* Sc2Pd2In (space group Immm, No. 71): r2SCAN meta-GGA electrons per atom (filled shells, In 5p) 2.7, band centre from the Fermi level (filled shells, In 5p) -2.58 eV
* Sr5FeTi4O15 (space group C2/m, No. 12): r2SCAN+U mean electron effective mass 8.50 m_e